DFT results

formula, system, method, remark, thermochemical threshold energy at 0 K [eV]
gas-phase dissociative electron attachment e⁻ + SeMe(SH) → Se(SH) + CH3⁻, -, B2GP-PLYP-D3(BJ)//ωB97X-D3(BJ), not checked against measurements, 2.36
gas-phase ion-pair formation e⁻ + NbCl4(SMe) → NbCl3(SMe)⁺ + Cl⁻ + e⁻, -, B2GP-PLYP-D3(BJ)//ωB97X-D3(BJ), not checked against measurements, 6.87
gas-phase dissociative electron attachment e⁻ + LaCl3(SMe2) → LaCl2(SMe2) + Cl⁻, -, PBE0-D3(BJ)//ωB97X-D3(BJ), not checked against measurements, 2.00
gas-phase dissociative electron attachment e⁻ + c-Si6H12 → H11Si6 (SMILES [SiH]1[SiH2][SiH2][SiH2][SiH2][SiH2]1) + H⁻, parent molecule: cyclohexasilane, B2GP-PLYP-D3(BJ)//ωB97X-D3(BJ), not checked against measurements, 3.00
the gas-phase dissociative electron attachment e⁻ + CoO2 → CoO + O⁻, -, CCSD(T)//ωB97X-D3(BJ), not checked against measurements; a ground state's spin is unsure, 1.89
gas-phase dissociative ionization e⁻ + Ru(acac)(CO) → Ru(acac) + CO⁺ + 2 e⁻, acac: acetylacetonato, r²SCAN-D4//ωB97X-D3(BJ), not checked against measurements; a ground state's spin is unsure, 16.74
gas-phase dissociative ionization e⁻ + YH(OMe)2 → YH(OMe) + OCH3⁺ (rearranged) + 2 e⁻, -, PBE0-D3(BJ)//ωB97X-D3(BJ), not checked against measurements, 12.06
AlI + F⁺ + 2e⁻ channel in the electron ionization of gas-phase AlFI, -, r²SCAN-D4//ωB97X-D3(BJ), not checked against measurements, 22.49
the gas-phase dissociative ionization e⁻ + ReO2(NMe2) → ReO2⁺ + NMe2 + 2 e⁻, -, B2GP-PLYP-D3(BJ)//ωB97X-D3(BJ), not checked against measurements; a ground state's spin is unsure, 13.69
gas-phase dissociative ionization e⁻ + Si2Me6 → SiMe2(SiMe3) + CH3⁺ + 2 e⁻, -, r²SCAN-D4//ωB97X-D3(BJ), not checked against measurements, 13.57
the gas-phase dissociative ionization e⁻ + AsMe2(SMe) → AsMe(SMe)⁺ + CH3 + 2 e⁻, -, PBE0-D3(BJ)//ωB97X-D3(BJ), not checked against measurements, 9.65
gas-phase dissociative attachment (e + HfCl3(OSiH3) → SiH3O⁻ + HfCl3), -, r²SCAN-D4//ωB97X-D3(BJ), not checked against measurements, 2.84
electron-attachment-induced fragmentation of vapor-phase C2HF5 into C2F5⁻ and neutral H, parent molecule: pentafluoroethane, ωB97M-V//ωB97X-D3(BJ), not checked against measurements, 2.43
the gas-phase dissociative electron attachment e⁻ + AlMe2I → AlMeI + CH3⁻, -, B2GP-PLYP-D3(BJ)//ωB97X-D3(BJ), not checked against measurements, 3.44
"e + S(NH2)2 → NH2 + H2NS+ + 2e (dissociative ionization, gas phase)", -, ωB97M-V//ωB97X-D3(BJ), not checked against measurements, 11.21
"e + LaCl3(PH3) → PH3 + LaCl3+ + 2e (dissociative ionization, gas phase)", -, B2GP-PLYP-D3(BJ)//ωB97X-D3(BJ), not checked against measurements, 10.92
BI + I⁺ + 2e⁻ channel in the electron ionization of gas-phase BI2, -, r²SCAN-D4//ωB97X-D3(BJ), not checked against measurements, 12.93
gas-phase dissociative ionization e⁻ + InMe2(vinyl) → InMe(vinyl)⁺ + CH3 + 2 e⁻, -, B2GP-PLYP-D3(BJ)//ωB97X-D3(BJ), not checked against measurements, 8.50
the gas-phase dissociative ionization e⁻ + GeClI2 → GeI2 + Cl⁺ + 2 e⁻, -, r²SCAN-D4//ωB97X-D3(BJ), not checked against measurements, 15.41
gas-phase dissociative electron attachment e⁻ + C6F14 → n-C4F9 + C2F5⁻, parent molecule: perfluorohexane, PBE0-D3(BJ)//ωB97X-D3(BJ), not checked against measurements, 1.73
the gas-phase dissociative ionization e⁻ + B(OMe)3 → B(OMe)2⁺ + OCH3 + 2 e⁻, -, CCSD(T)//ωB97X-D3(BJ), not checked against measurements, 11.86
gas-phase dissociative ionization e⁻ + Sc(MeCp) → Sc + MeCp⁺ + 2 e⁻, -, CCSD(T)//ωB97X-D3(BJ), not checked against measurements; a ground state's spin is unsure, 11.62
gas-phase dissociative ionization e⁻ + ZnMe(hfac) → Zn(hfac)⁺ + CH3 + 2 e⁻, hfac: hexafluoroacetylacetonato, PBE0-D3(BJ)//ωB97X-D3(BJ), not checked against measurements, 10.95
gas-phase DEA reaction ZnFI + e⁻ → ZnI + F⁻, -, B2GP-PLYP-D3(BJ)//ωB97X-D3(BJ), not checked against measurements, 1.70